Within r2SCAN+U, LaCrF₆ [R-3m, rhombohedral] is found to have a shortest Cr–F distance of 1.90 Å and a shortest La–F distance of 2.58 Å. La₂PdCu₃ [Pmm2, orthorhombic] was studied in DFT (r2SCAN), where its NN Cu–Cu separation equals 2.45 Å, its shortest Pd–Cu distance equals 2.56 Å, its shortest La–Cu distance equals 3.12 Å and its shortest La–Pd distance equals 3.14 Å. Within DFT (r2SCAN), Ca12Rh5 [I4/m] is found to have a shortest Ca–Rh distance of 2.93 Å. K2HgHCl5 [Cmc21] was studied in r2SCAN+rVV10, where its shortest H–Cl distance equals 1.38 Å, its shortest Hg–Cl distance equals 2.40 Å and its shortest K–Cl distance equals 3.07 Å. Within DFT (r2SCAN), Sc₂Rh₅SnB₂ [P4/mbm, tetragonal] is found to have a shortest Rh–B distance of 2.20 Å, a shortest Sc–B distance of 2.68 Å and a shortest Rh–Sn distance of 2.70 Å. V₁₂FeCo₃ [Pmmm, orthorhombic] was studied in DFT (r2SCAN), where its NN V–V separation equals 2.30 Å, its shortest V–Co distance equals 2.57 Å and its shortest V–Fe distance equals 2.58 Å. Within r2SCAN+rVV10, Ca3BiP [P4/mbm] is found to have a shortest Ca–P distance of 2.73 Å and a shortest Ca–Bi distance of 3.33 Å. Pa₂PuO₆ [P-3m1, trigonal] was studied in DFT (r2SCAN), where its shortest Pa–O distance equals 2.18 Å and its shortest Pu–O distance equals 2.42 Å. Mg₂Ir₂Sn [C2/c, monoclinic] was studied in DFT (r2SCAN), where its NN Ir–Ir separation equals 2.46 Å, its shortest Ir–Sn distance equals 2.59 Å and its shortest Mg–Ir distance equals 2.75 Å. Within DFT (r2SCAN), Y₆AuZn₂ [Immm, orthorhombic] is found to have a NN Zn–Zn separation of 2.47 Å, a shortest Y–Zn distance of 2.89 Å and a shortest Y–Au distance of 3.10 Å. Within r2SCAN+rVV10, Cs₂HfI₅Cl [I4mm, tetragonal] is found to have a shortest Hf–Cl distance of 2.41 Å, a shortest Hf–I distance of 2.85 Å and a shortest Cs–I distance of 4.03 Å. CaPd₃Ga₂ [P6/mmm, hexagonal] was studied in DFT (r2SCAN), where its shortest Pd–Ga distance equals 2.54 Å and its shortest Ca–Ga distance equals 3.23 Å. Ca₂Au₅Si₂ [P4/mmm, tetragonal] was studied in DFT (r2SCAN), where its NN Si–Si separation equals 2.40 Å, its shortest Au–Si distance equals 2.49 Å, its NN Au–Au separation equals 3.05 Å and its shortest Ca–Au distance equals 3.05 Å. ThNb₃O₉ [P2₁/m, monoclinic] was studied in DFT (r2SCAN), where its shortest Nb–O distance equals 1.80 Å and its shortest Th–O distance equals 2.38 Å. TiCl3 [C2/m] was studied in r2SCAN+U+rVV10, where its shortest Ti–Cl distance equals 2.38 Å. Within DFT (r2SCAN), Li₂PaNpO₆ [R-3, rhombohedral] is found to have a shortest Li–O distance of 1.94 Å, a shortest Np–O distance of 2.15 Å and a shortest Pa–O distance of 2.19 Å. Within DFT (r2SCAN), Na₃Ca₂SbO₆ [Fddd, orthorhombic] is found to have a shortest Sb–O distance of 2.02 Å, a shortest Ca–O distance of 2.31 Å and a shortest Na–O distance of 2.37 Å. Nb₆Mo₅Mn [Immm, orthorhombic] was studied in DFT (r2SCAN), where its shortest Nb–Mo distance equals 2.75 Å and its shortest Nb–Mn distance equals 2.79 Å. Within DFT (r2SCAN), Ag₂Zn₂Al [C2/c, monoclinic] is found to have a shortest Ag–Al distance of 2.73 Å and a shortest Ag–Zn distance of 2.74 Å. GdCoAl5 [P4/mmm] was studied in DFT (r2SCAN), where its shortest Co–Al distance equals 2.46 Å and its shortest Gd–Al distance equals 2.96 Å. Within DFT (r2SCAN), Y₂SiB₃ [Fmmm, orthorhombic] is found to have a NN B–B separation of 1.82 Å, a shortest Si–B distance of 2.12 Å, a shortest Y–B distance of 2.70 Å and a shortest Y–Si distance of 2.83 Å. Ba2Zn3In5 [Ibam] was studied in DFT (r2SCAN), where its shortest Zn–In distance equals 2.72 Å and its shortest Ba–In distance equals 3.54 Å. Within r2SCAN+rVV10, KTlZnCl₄ [P2₁/m, monoclinic] is found to have a shortest Zn–Cl distance of 2.23 Å, a shortest K–Cl distance of 3.09 Å and a shortest Tl–Cl distance of 3.17 Å. RaYb₂Mn₂O₇ [I4/mmm, tetragonal] was studied in r2SCAN+U, where its shortest Mn–O distance equals 1.96 Å, its shortest Yb–O distance equals 2.15 Å and its shortest Ra–O distance equals 2.77 Å.